{"formula": "amorphous InGaZnO4", "case": "Zn atom (bonded to 4 O; to 5 O without the defect; 2.92 Å from the defect) at interstitial H (charge +1; as a hydroxyl; nearest metals Zn at 2.4 Å, Zn at 2.5 Å, Zn at 2.6 Å, In at 2.7 Å and Zn at 2.9 Å)", "xc": "HSE06 on r2SCAN geometries", "remark": "such values missed their lab check; a learned potential made the glass; includes a lasting rearrangement of the glass", "quadrupole coupling C_Q of ⁶⁷Zn [MHz]": 22.4}
{"formula": "amorphous In-Ga-Zn oxide (In:Ga:Zn = 2:1:1)", "case": "Zn atom (bonded to 4 O at 1.92 to 2.00 Å), defect-free, quenched sample 1", "xc": "LAK on r2SCAN geometries", "remark": "such values missed their lab check; a learned potential made the glass", "quadrupole coupling C_Q of ⁶⁷Zn [MHz]": -13.8}
{"formula": "a-In–Ga–Zn–O with cation ratio In:Ga:Zn = 1:1:4", "case": "Zn atom (bonded to 4 O at 1.86 to 2.10 Å), defect-free, melt-quenched sample 1", "xc": "r²SCAN", "remark": "such values missed their lab check; a learned potential made the glass; the sign means little, as η is near 1", "quadrupole coupling C_Q of ⁶⁷Zn [MHz]": 20.8, "field-gradient asymmetry η": 0.97}
{"formula": "a-In–Ga–Zn–O with cation ratio In:Ga:Zn = 1:1:2", "case": "Zn atom (bonded to 4 O; 2.60 Å from the defect) at an O vacancy holding one H (charge -1; as H on metal; the missing O was bonded to 1 In and 2 Zn; nearest metals Zn at 1.6 Å, Zn at 1.9 Å, In at 2.0 Å, Zn at 3.0 Å and Zn at 3.1 Å)", "xc": "LAK on r2SCAN geometries", "remark": "such values missed their lab check; a learned potential made the glass; it may ionize in a larger cell; metals trap two of the electrons, and in HSE06 such forms are almost never as stable as charge +1", "quadrupole coupling C_Q of ⁶⁷Zn [MHz]": 28.3}